Calculated properties

| formula | symmetry | case | theory | remark | result | measured |
|---|---|---|---|---|---|---|
| C8H6BrN | P-1 | - | DFT (LDA) | - | m_h* (harmonic average over directions) 3.078 m_e | - |
| SbF3 (antimony trifluoride) | P6_3/mmc | - | rSCAN | doubtful | m_h* (harmonic average over directions) 1.817 m_e | - |
| NaGaCr2O8 | C2/m | (100)-plane biaxial strain: +3.6%, cell clamped out of plane | DFT-PBEsol | doubtful | m_h* (harmonic average over directions) 2.144 m_e | - |
| BaF2 | P63/mmc | at 12 GPa | DFT (LDA) | - | m_h* (harmonic average over directions) 1.830 m_e | - |
| Mo3Se3S2Te | Cm | - | rev-vdW-DF2 | - | m_h* (harmonic average over directions) 0.963 m_e | - |
| stannite Cu2CdSiTe4 | - | (110)-plane biaxial strain: -1.2% | DFT-r2SCAN | - | m_h* (harmonic average over directions) 0.203 m_e; E_strain 2.683 meV per atom; average in-plane stress (σ_xx + σ_yy)/2 (tensile > 0) -1.451 GPa | - |
| YGaN2 | P3m1 | at 3 GPa | DFT-PBEsol | doubtful | m_h* (harmonic average over directions) 1.637 m_e | - |
| Na2FeC5N6H4O3 | Pnnm | (001)-plane biaxial strain: -2% | MS1 | doubtful | m_h* (harmonic average over directions) 5.472 m_e | - |
| CsBiSSe | R3m | (0001)-plane biaxial strain: +0.8% | r²SCAN+SOC | - | m_h* (harmonic average over directions) 0.815 m_e; E_strain 0.784 meV per atom; average in-plane stress (σ_xx + σ_yy)/2 (tensile > 0) 0.480 GPa | - |
| ZnS (zinc sulfide) | P3m1 | (10-10)-plane biaxial strain: -1% | DFT-PBEsol | - | m_h* (harmonic average over directions) 0.388 m_e; E_strain 1.975 meV per atom; average in-plane stress (σ_xx + σ_yy)/2 (tensile > 0) -1.415 GPa | unstrained ZnS (phase not stated): hole mass = 0.58 m_e |
| CuCN (copper(I) cyanide) | P6mm | (11-20)-plane biaxial strain: +2.4%, cell clamped out of plane | DFT-PBEsol | - | m_h* (harmonic average over directions) 2.208 m_e; E_strain 15.80 meV per atom; average in-plane stress (σ_xx + σ_yy)/2 (tensile > 0) 7.410 GPa | - |
| Mg2CdZn4O7 | R3m | uniaxial [0001] strain of -4.5% | DFT-r2SCAN | - | m_h* (harmonic average over directions) 0.753 m_e; E_strain 14.21 meV per atom; uniaxial tensile stress (negative in compression) -7.729 GPa | - |